| Formula | Symmetry | Functional | Result |
|---|---|---|---|
| TiTaNb2Ge2 | P4mm | r2SCAN+rVV10 | DOS within ~0.4 eV of E_F 0.459 states/eV per atom |
| MnSn4 | Fmmm | optPBE-vdW | DOS within ~0.4 eV of E_F 0.602 states/eV per atom; largest atomic spin magnetic moment 2.824 μ_B |